First-principles data

crystal; space group; case; functional; remark; result; measured
Ti2Ni2Cu2Al9; P3m1, #156; -; DFT (PBEsol); -; "elastic stiffness coefficient c33 218.9 GPa; elastic stiffness coefficient c44 65.48 GPa; Hill-averaged Poisson ratio 0.264; longitudinal sound velocity vl (polycrystalline) 6.851 km/s; polycrystalline transverse sound velocity 3.882 km/s; θD^el 517.9 K"; -
divanadium pentoxide; P2_1/c, #14; -; DFT (r2SCAN); -; average first-shell bond length around the V site 1.721 Å; -
WZrSb2Cl2; P-6m2, #187; -; rev-vdW-DF2; -; formation energy from the elements -0.71 eV per atom; -
Y2ScAsN4; Pmm2; -; DFT (PBE); -; "density 4.704 g/cc; mean nearest-neighbour distance 2.212 Å; a 3.922 Å; lattice constant b 4.760 Å; unit-cell edge length c 6.688 Å; ⟨d⟩ from the As site to its 3 NNs 2.206 Å"; -
rock salt mercury(II) selenide; Fm-3m, #225; -; PET-OMat-S (machine-learned potential); -; K0 53 GPa; HgSe (zincblende, F-43m): bulk modulus = 50 GPa
TaTiSi2; Cmmm, #65; -; DFT (PBEsol); -; formation energy from the elements -0.45 eV per atom; -
TiTaMo6; P4/mmm, #123; +3% uniaxial strain parallel to [100]; DFT (PBE); -; "DOS near EF (about ±0.2 eV) 0.596 states/eV per atom; E_strained − E_unstrained 9.351 meV/atom; σ (uniaxial, tension positive) 6.298 GPa"; -
BeMg2O3; Imm2, #44; -; DFT (PBE); -; cell volume per atom 10.3 A^3/atom; -
ordered Ba0.5Sr0.5TiO3; I4mm, #107; -; DFT (PBE); doubtful; harmonic mean of the directional hole effective masses 1.260 m_0; -
ZrTaCN; P4/mmm, #123; +0.8% uniaxial strain parallel to [001]; DFT (r2SCAN); -; "DOS near EF (about ±0.2 eV) 0.326 states/eV per atom; ⟨vF⟩ 8.838 10⁵ m/s; E_strained − E_unstrained 1.080 meV/atom; σ (uniaxial, tension positive) 4.282 GPa"; -
ordered Sn0.5Ge0.25Si0.25; P-4m2, #115; -; DFT-LDA; -; formation energy from the elements 0.10 eV per atom; -
RuTiSi4; R-3m, #166; -; DFT (PBEsol); -; "density 4.713 g/cc; mean nearest-neighbour distance 2.468 Å; a 3.657 Å; unit-cell edge length c 23.85 Å; ⟨d⟩ from the Ti site to its 8 NNs 2.631 Å"; -
ordered In0.5Al0.5Sb; R3m, #160; -; HSE06@PBE; -; calculated energy band gap 0.78 eV; -
ScYAl2O6; P4/mmm; at 20 GPa; DFT (PBEsol); -; CBM effective mass 0.59 m_0; -
fluorite-type cobalt disilicide; Fm-3m, #225; -; SevenNet-l3i5 (machine-learned potential); -; formation energy from the elements -0.49 eV per atom; formation enthalpy = -24.6 kcal/mol (298 K)
TiMoVN3; Imm2; -; DFT (PBEsol); -; cell volume per atom 9.2 A^3/atom; -
Y2HfGeO7; Cm, #8; -0.8% uniaxial strain parallel to [010]; DFT (PBEsol); -; "a 6.870 Å; lattice constant b 9.185 Å; unit-cell edge length c 5.280 Å; density 5.491 g/cc; mean nearest-neighbour distance 1.907 Å; d_min(Ge–first shell) 1.749 Å"; -
Li2NbSe2; P-4m2, #115; -; MACE-MPA-0 (machine-learned potential); doubtful: it relaxed to a cell whose proportions differ from the given one's by over 8%; cell volume per atom 20.6 A^3/atom; -
GdYN2; P-6m2, #187; under 5 GPa pressure; DFT (PBEsol); -; net magnetic moment μ 1.75 Bohr magnetons per atom; -
Ga5BP6; P3m1, #156; -; DFT (PBEsol); -; harmonic mean of the directional hole effective masses 0.221 m_0; -
NiPdSi2; P2_1, #4; -; PET-OMat-S (machine-learned potential); -; "G_VRH 22.71 GPa; modulus of elasticity (Hill average) 65.00 GPa"; -
LuGaO3; P63/mmc; +0.75% shear strain between [0001] and [11-20]; DFT (PBEsol); -; harmonic mean of the directional hole effective masses 1.134 m_0; -
Zn6S2Se3Te; P3m1, #156; -; DFT (PBEsol); -; calculated minimum direct band gap 0.281 eV; -
CuPbO2; P4mm, #99; -; r2SCAN+rVV10; -; ⟨vF⟩ 5.566 10⁵ m/s; -
Ba2CaAs2; Cmc2_1, #36; -; DFT (PBEsol); -; harmonic mean of the directional hole effective masses 0.456 m_0; -
In4Al2As3Sb3; Cm, #8; -; PET-OMat-S (machine-learned potential); -; minimum optical phonon frequency ω_min at the Γ point (imaginary modes negative) 27.76 cm⁻¹; -
MoWS4; C2/m; -; PBE+D3(BJ); doubtful; CBM effective mass 0.57 m_0; -
In5Al2N7; C2, #5; (001) biaxial strain, ε∥ = +1.6%, ε⊥ = 0; rev-vdW-DF2; doubtful; harmonic mean of the directional hole effective masses 0.175 m_0; -
La2TiScO6; P4/mmm, #123; -; DFT (PBEsol); -; DOS near EF (about ±0.2 eV) 0.429 states/eV per atom; -
Sr2CaTi2O7; I4mm; +2.25% biaxial strain in the (100) plane; DFT (PBE); -; CBM effective mass 0.63 m_0; -
MgCu2-type SrAl2; -; -; revTPSS; -; calculated energy band gap 0.00 eV; -
CSi3; P-4m2, #115; -; DFT (PBE); -; K0 121 GPa; -